Computed values

r2SCAN+rVV10 predicts that a cubic Fe<sub>3</sub>Si(111)/InSe(0001) (P-6m2) stack (remark: this method failed a lab check: work of separation) has an ideal work of separation of 1.75 J m-2.
r2SCAN+rVV10 predicts that a monoclinic Ga<sub>2</sub>O<sub>3</sub>(100)/cubic MgO(100) stack has a work of separation W<sub>sep</sub> of 2.06 J m-2, a shortest interatomic distance across the interface of 2.05 Å and an interfacial dipole of 1.34 eV.
r2SCAN+rVV10 predicts that an orthorhombic GeAsSe(001)/triclinic HfZrO<sub>4</sub>(001) [baddeleyite (001)] stack has an ideal work of separation of 0.53 J m-2, a shortest interatomic distance across the interface of 2.81 Å and an interfacial dipole of -0.81 eV.
r2SCAN+rVV10 gives a monoclinic Nb<sub>2</sub>Se(100)/hexagonal Ti<sub>3</sub>SiC<sub>2</sub>(0001) stack an ideal work of separation of 3.01 J m-2, a shortest interatomic distance across the interface of 2.47 Å and a work function of Nb<sub>2</sub>Se minus that of Ti<sub>3</sub>SiC<sub>2</sub> of -0.82 eV.
r2SCAN+rVV10 predicts that an orthorhombic HfGe<sub>2</sub>(021)/orthorhombic LaLuO<sub>3</sub>(100) stack (remark: this method failed a lab check: work of separation) has an ideal work of separation of 1.23 J m-2.
r2SCAN+rVV10 gives Y(0001) on an ε-TaN-structured TaN(10−11) substrate (remark: this method failed its lab check) an ideal work of separation of 3.36 J m-2, an effective work of adhesion min(W<sub>sep</sub>, 2γ_metal) of 2.42 J m-2 and a Young's contact angle of 0 °.
r2SCAN+rVV10 gives Li(110) on a ReB<sub>2</sub>(10−10) substrate an ideal work of separation of 3.14 J m-2, an effective work of adhesion min(W<sub>sep</sub>, 2γ_metal) of 1.10 J m-2, a Young's contact angle of 0 ° and an equilibrium interfacial distance d<sub>0</sub> of 1.66 Å.
r2SCAN+rVV10 gives P63/mcm Ti5Si3(10-10) on Pna21 CdP2(100) (remark: this method failed a lab check: work of separation) an ideal work of separation of 1.97 J m-2.
r2SCAN+rVV10 gives a tetragonal BaSe<sub>3</sub>(100)/hexagonal CdS(0001)A stack an ideal work of separation of 0.83 J m-2, a shortest interatomic distance across the interface of 2.66 Å and an interfacial dipole of -0.57 eV.
r2SCAN+rVV10 predicts that C2/c MgGeO3(010) on Cmcm InVO4(001) has an ideal work of separation of 1.71 J m-2, a shortest interatomic distance across the interface of 1.89 Å and an interfacial dipole of 0.88 eV.
r2SCAN+rVV10 gives a cubic Na(100)/cubic HfN(100) stack an ideal work of separation of 0.68 J m-2, a shortest interatomic distance across the interface of 2.51 Å and a work function of Na minus that of HfN of 0.54 eV.
r2SCAN+rVV10 predicts that P63mc CdSe(11-20) on P2/c GdTaO4(010) has an ideal work of separation of 0.59 J m-2, a shortest interatomic distance across the interface of 2.35 Å and an interfacial dipole of 0.17 eV.
r2SCAN+rVV10 predicts that a rhombohedral GeSb<sub>2</sub>Te<sub>4</sub>(0001)/cubic PrN(100) stack has an ideal work of separation of 0.63 J m-2, a shortest interatomic distance across the interface of 2.15 Å and an interfacial dipole of 1.32 eV.
r2SCAN+rVV10 gives a cubic Rh(111)/orthorhombic ScAlO<sub>3</sub>(100) stack (remark: this method failed a lab check: work of separation) an ideal work of separation of 1.67 J m-2.
r2SCAN+rVV10 gives a hexagonal Be(0001)/cubic MgO(100) stack (remark: this method failed a lab check: work of separation) an ideal work of separation of 0.65 J m-2.
r2SCAN+rVV10 gives a cubic TiTc(110)/cubic InP(110) stack (remark: this method failed a lab check: work of separation) an ideal work of separation of 2.83 J m-2.